r2SCAN gives SmCrO4 [I41/amd] an E_f of -2.69 eV/atom.
r2SCAN gives Mg2OS [Pmmn] a unit cell dimension a of 3.526 angstrom, a cell length b of 3.994 angstrom and a unit cell dimension c of 7.872 angstrom.
PBEsol gives Ag substituting for Mg (site 3 of 4) in Mg4Zn3O7 [R3m] (8.33% Ag) a net spin magnetisation per cell of 1 μB and a largest local spin magnetic moment μ_spin of 0.378 μB.
BEEF-vdW predicts that a neutral B-on-Ga antisite (site 1 of 4) in Ga4BAs3Sb2 [R3m] (40-atom cell, from the pure elements) (remark: doubtful: it includes the strain energy of another functional's geometry) has a formation enthalpy of 1.44 eV.
LDA predicts that KNaCu2Te2 [P-3m1] has a calculated minimum direct energy gap of 0.561 eV.
AM05 gives the Nb4AlC2As (11-20) surface [P-6m2] (d_slab = 8.0 Å) (remark: doubtful: it includes the strain energy of another functional's geometry) a surface formation energy of 2.69 J/m2.
BEEF-vdW predicts that AcOH [R-3m] has a calculated minimum direct energy gap of 3.804 eV.
PET-OMat-S (machine-learned potential) predicts that half-Heusler MnIrSn has a bulk elastic modulus of 115 GPa.
optB88-vdW gives the Co3Ga2Ge2 (100) surface [Immm] (d_slab = 9.7 Å) a density of states within about 0.2 eV of the Fermi energy of 0.763 states/eV per atom.
r2SCAN gives the point defect Al_Si in TaVSi [Pnma] (on 1 of 8 sublattice sites) a unit cell dimension a of 6.570 angstrom, a cell length b of 3.367 angstrom, a unit cell dimension c of 7.915 angstrom, a mean dopant-site bond length (CN = 9) of 2.610 angstrom and an atomic volume change ΔΩ/Ω0 of 0.837 %.
optB88-vdW predicts that a neutral C vacancy (site 2 of 3) in Ta5NbC6 [P-3m1] (48-atom cell) has a density of states within about 0.4 eV of the Fermi energy of 0.335 states/eV per atom.
PBEsol predicts that YbHg2 [P6/mmm] has a lowest optical phonon frequency at Γ (imaginary shown as negative) of 46.43 cm-1.